Computed values

Ga4AlPAs4 (010) (space group Cm, #8), d_slab = 4.0 Å by CHGNet 0.3.0 (machine-learned potential) => γ_surf 0.33 J m⁻²
BaPb3 (0001) (space group R-3m, #166), d_slab = 5.7 Å by LDA => γ_surf 0.46 J m⁻²
Cd3ZnTe4 (010) (space group Cm, #8), d_slab = 6.8 Å by SevenNet-l3i5+D3(BJ) (machine-learned potential) => γ_surf 0.34 J m⁻²
WMo3N2 (100) (space group Imm2, #44), d_slab = 8.4 Å by PBEsol => γ_surf 2.33 J m⁻²
PtCuAl2 (001) (space group P21, #4), d_slab = 9.6 Å by PBEsol => γ_surf 1.38 J m⁻²
copper (Cu) (space group Fm-3m, #225), (111) surface, d_slab = 8.4 Å by PW91 (remark: doubtful: it includes the strain energy of another functional's geometry) => γ_surf 1.30 J m⁻² [experiment: Cu (Fm-3m): mean surface energy 1.7 J/m² (solid-vapor)]
B11 TiCu (100), d_slab = 4.7 Å by EAM (force field) => γ_surf 1.70 J m⁻²
B2 FeRh (space group Pm-3m), (110) surface, 6.3 Å film by LDA (remark: doubtful: it includes the strain energy of another functional's geometry) => γ_surf 2.44 J m⁻²
MgZnO2 (11-20) (space group P3m1, #156), d_slab = 6.6 Å by PBE => γ_surf 1.09 J m⁻²
NbMo5 (010) (space group Cmmm, #65), d_slab = 20.0 Å by PBE (remark: doubtful: it includes the strain energy of another functional's geometry) => γ_surf 2.93 J m⁻²
TiWGe2Si2 (110) (space group F222, #22), d_slab = 4.1 Å by PET-OMat-S (machine-learned potential) => γ_surf 1.23 J m⁻²
anatase-type ZrO2 (space group I41/amd), (110) surface, 7.1 Å film by PBE => γ_surf 1.58 J m⁻² [experiment: ZrO2 (monoclinic, P21/c): mean surface energy 3.4 J/m² (surface enthalpy, anhydrous surface, averaged over facets, calorimetry on nanoparticles)]
RhIrO4 (010) (space group Cmmm, #65), d_slab = 12.9 Å by PBE => γ_surf 1.11 J m⁻²
barium pernitride (BaN2) (space group C2/c, #15), (010) surface, d_slab = 4.4 Å by r2SCAN => γ_surf 0.73 J m⁻²
Sn2GePb (space group P3m1), (11-20) surface, 4.5 Å film by PBEsol => γ_surf 0.48 J m⁻²
Ti2SiGe3 (100) (space group C2, #5), d_slab = 4.3 Å by r2SCAN (remark: doubtful: it includes the strain energy of another functional's geometry) => γ_surf 1.23 J m⁻²
fluorite-type cobalt disilicide (111) (space group Fm-3m, #225), d_slab = 15.5 Å by PBE => γ_surf 1.42 J m⁻²
Pd4Co2Si3 (010) (space group Amm2, #38), d_slab = 20.6 Å by SevenNet-0 (machine-learned potential) => γ_surf 1.65 J m⁻²
niobium pentoxide (Nb2O5) (space group Pmmn, #59), (010) surface, d_slab = 6.4 Å by r2SCAN+D3(BJ) => γ_surf 0.95 J m⁻²
δ′-NbN (space group P63/mmc), (10-10) surface, 10.3 Å film by PBE => γ_surf 2.21 J m⁻²
HfZrTi4N6 (100) (space group C2/m, #12), d_slab = 9.2 Å by r2SCAN (remark: doubtful: it includes the strain energy of another functional's geometry) => γ_surf 2.96 J m⁻²
Fe2NiSi (space group F-43m), (110) surface, 3.9 Å film by PBE (remark: doubtful: it includes the strain energy of another functional's geometry) => γ_surf 2.02 J m⁻²
nickel trialuminide (NiAl3) (space group R-3m, #166), (11-20) surface, d_slab = 8.6 Å by MEAM (force field) => γ_surf 1.15 J m⁻²
WAlAs (110) (space group I4mm, #107), d_slab = 11.6 Å by PET-OMat-S (machine-learned potential) => γ_surf 1.51 J m⁻²
zinc-blende boron phosphide (110) (space group F-43m, #216), d_slab = 14.4 Å by PET-OMAD-S (machine-learned potential) => γ_surf 2.24 J m⁻²
PdPtGeSi (100) (space group Pmn21, #31), d_slab = 5.4 Å by rev-vdW-DF2 (remark: doubtful: it includes the strain energy of another functional's geometry) => γ_surf 1.52 J m⁻²
purple gold (Al2Au), (111) surface, d_slab = 13.9 Å by LDA (remark: doubtful: it includes the strain energy of another functional's geometry) => γ_surf 1.23 J m⁻²
alpha-thorium (110), d_slab = 8.8 Å by r2SCAN => γ_surf 1.31 J m⁻²
hcp nickel (0001) (space group P63/mmc, #194), d_slab = 8.2 Å by PBEsol (remark: doubtful: it includes the strain energy of another functional's geometry) => γ_surf 2.22 J m⁻² [experiment: Ni (Fm-3m): mean surface energy 1.73 J/m²]
Pt3Hg (111) (space group Pm-3m, #221), d_slab = 9.3 Å by PBEsol => γ_surf 1.26 J m⁻²
Fe3CoPtNi (11-20) (space group P3m1, #156), d_slab = 7.9 Å by revPBE (remark: doubtful: it includes the strain energy of another functional's geometry) => γ_surf 2.06 J m⁻²
CdZnTe2 (space group P3m1), (11-20) surface, 9.0 Å film by PET-OMat-S+D3(BJ) (machine-learned potential) => γ_surf 0.33 J m⁻²